Computed values

formula; space group; case; theory; remark; volume [Å³ per atom]
CdBe3S3Se; Amm2; -; PET-MAD-S 1.6 (machine-learned potential); -; 17.8
CoPdAs; P4/nmm; -; GGA-PBEsol; -; 13.4
ZrTe2; R-3m; -; rev-vdW-DF2; -; 30.4
VHfCN; R3m; +0.75% axial strain in the [1-100] direction; GGA-PBEsol; -; 10.2
Nb2WMo4; Fmm2; -; r2SCAN meta-GGA; -; 16.3
Ru2CoNi4; Imm2; -; r2SCAN meta-GGA; doubtful; 11.5
TiV2Cu; P4mm; -; GGA-PBEsol; -; 13.4
Na2MnTeO6; R3; no spin; GGA-PBEsol; -; 12.0